First-principles data

decomposition of surface-bound RuH(PF₃)₄ to surface-bound Ru(PF₃)₄ and hydrogen adatom on Ru(0001) / harmonic transition-state theory on RPBE//rev-vdW-DF2 / log10 of the reverse rate constant in s⁻¹ at 300 °C, per site at unit coverages: 8.3
HI(ads) → H(ads) + I(ads) over Ir(111) at 7.8 nm⁻² CO precoverage, 1.03 nm² cell / harmonic transition-state theory on RPBE//rev-vdW-DF2 (remark: the layer rearranges into a higher form than its reference, and a lower one may exist; the saddle is mainly another motion than the bond's breaking) / log10 of the reverse rate constant in s⁻¹ at 300 °C, per site at unit coverages: -0.4